Calculations on Sc<sub>2</sub>Si<sub>9</sub>C<sub>9</sub>O<sub>4</sub> (P3m1) with HSE06 hybrid DFT yield a calculated least direct gap of 3.08 eV.
With r²SCAN+rVV10, we obtain for TaNi<sub>2</sub>SbTe<sub>2</sub> (P2<sub>1</sub>/m) a density of 8.39 g/cm³, an energy above competing phases of 105 meV/atom, a cohesive energy of 4.59 eV/atom and a states at Fermi level of 0.69 per eV per atom.